First-principles data

Task: estimate the DFT (PBEsol) result for Pt<sub>3</sub>PdCoNiSi<sub>6</sub> in Pm, no. 6.
Answer: theoretical bandgap 0.00 eV

Q: What does hybrid DFT (HSE06) give for the (100) surface of TiIrAl2 in I-4m2 (9.7 Å film)?
A: The theoretical bandgap is 0.00 eV.

Task: estimate the N12 result for the (100) surface of CaLa<sub>2</sub>Ni<sub>2</sub> in Cmmm, no. 65 (8.3 Å film).
Answer: theoretical bandgap 0.00 eV

Task: estimate the hybrid DFT (HSE06) result for the (11-20) surface of RuCoNi2 in P-6m2 (6.4 Å film).
Answer: theoretical bandgap 0.00 eV

Q: What does WC give for the (11-20) surface of SrGeF in R-3m, no. 166 (8.1 Å film)?
A: The theoretical bandgap is 0.34 eV.

Task: estimate the hybrid DFT (HSE06) result for the (110) surface of BaSr<sub>2</sub>Zn in P4/mmm, no. 123 (11.2 Å film).
Answer: theoretical bandgap 0.00 eV

Task: estimate the AM05 result for the (100) surface of Pb7S2Se2Te3 in P-1 (8.9 Å film).
Answer: theoretical bandgap 0.53 eV

Q: What does OFR2 give for Y7Pt2Se2 in Imm2?
A: The theoretical bandgap is 0.00 eV.

Task: estimate the hybrid DFT (HSE06) result for NbCu<sub>4</sub> in I4/m, no. 87.
Answer: theoretical bandgap 0.00 eV

Q: What does HISS+SOC give for the (11-20) surface of Pb<sub>2</sub>SnSeTe<sub>2</sub> in P3m1, no. 156 (6.7 Å film)?
A: The theoretical bandgap is 0.87 eV.

Q: What does DFT (PBEsol) give for CsCuCdSe<sub>2</sub> in Cmme, no. 67?
A: The theoretical bandgap is 1.67 eV.

Task: estimate the mBEEF result for a sheet of VS2 in Cmce (2 layers).
Answer: theoretical bandgap 0.22 eV

Task: estimate the HISS result for Ta<sub>5</sub>Rh<sub>4</sub>Pt in P4/mmm, no. 123.
Answer: theoretical bandgap 0.00 eV

Task: estimate the DFT (PBEsol) result for the (100) surface of Cs2NiCl5 in I4mm (7.2 Å film).
Answer: theoretical bandgap 0.71 eV

Task: estimate the PBEsol+DMFT result for Ba<sub>2</sub>SrV<sub>3</sub>O<sub>9</sub> in P-3m1, no. 164.
Answer: theoretical bandgap 0.00 eV

Q: What does DFT (PBEsol) give for the (110) surface of HfPdCuGa in F-43m, no. 216 (4.4 Å film)?
A: The theoretical bandgap is 0.00 eV.

Task: estimate the HISS result for the (10-10) surface of V2GaC in P63/mmc (12.6 Å film).
Answer: theoretical bandgap 0.00 eV

Q: What does DFT (PBEsol) give for the (010) surface of Zr<sub>8</sub>N<sub>2</sub>O in C2/m, no. 12 (11.5 Å film)?
A: The theoretical bandgap is 0.00 eV.

Task: estimate the DFT (PBEsol) result for the (11-20) surface of Ba<sub>2</sub>AuSi in R3m, no. 160 (6.7 Å film).
Answer: theoretical bandgap 0.00 eV

Q: What does DFT (r2SCAN) give for the (11-20) surface of SrCaCu<sub>2</sub>P<sub>2</sub> in P-3m1, no. 164 (8.0 Å film)?
A: The theoretical bandgap is 0.95 eV.

Q: What does rMS-RPBEl give for the (100) surface of MgAg<sub>3</sub>ZnGa in P2<sub>1</sub>/m, no. 11 (14.8 Å film)?
A: The theoretical bandgap is 0.00 eV.

Task: estimate the hybrid DFT (HSE06) result for the (010) surface of CaAg3Ga3 in P21/m (10.9 Å film).
Answer: theoretical bandgap 0.00 eV

Task: estimate the hybrid DFT (HSE06) result for a thin film exposing the (101) face of La<sub>3</sub>Ti<sub>2</sub>N<sub>6</sub> (about 8 Å thick (on the ordered crystal's own axes), with Zr for the outermost Ti).
Answer: theoretical bandgap 0.00 eV

Task: estimate the MS-PBEl result for V<sub>12</sub>GaCoRh<sub>2</sub> in Fm-3, no. 202.
Answer: theoretical bandgap 0.00 eV

Q: What does WC give for the (010) surface of Sr2CaIn2As4 in C2/m (8.5 Å film) (remark: doubtful: the gap is so narrow that the bands may be crossed or inverted)?
A: The theoretical bandgap is 0.10 eV.

Q: What does hybrid DFT (HSE06) give for the (110) surface of Ag2Al in P4/nmm (8.1 Å film)?
A: The theoretical bandgap is 0.00 eV.

Q: What does DFT (PBEsol) give for Ag<sub>2</sub>Nb<sub>3</sub>Se<sub>6</sub>Te in Amm2, no. 38?
A: The theoretical bandgap is 0.00 eV.

Q: What does hybrid DFT (HSE06) give for the (10-10) surface of Y6GaAs2 in P-62m (13.6 Å film)?
A: The theoretical bandgap is 0.00 eV.

Q: What does DFT (r2SCAN) give for titanium orthosilicate in I4<sub>1</sub>md, no. 109?
A: The theoretical bandgap is 2.06 eV.

Q: What does BLYP give for NiCd<sub>3</sub> in Pm-3m, no. 221?
A: The theoretical bandgap is 0.00 eV.

Q: What does HSE12 give for CuIrRu<sub>8</sub>Ni<sub>6</sub> in C2/m, no. 12?
A: The theoretical bandgap is 0.00 eV.

Q: What does DFT (r2SCAN) give for the (001) surface of Zr<sub>2</sub>MoSi<sub>6</sub> in C222, no. 21 (13.4 Å film)?
A: The theoretical bandgap is 0.00 eV.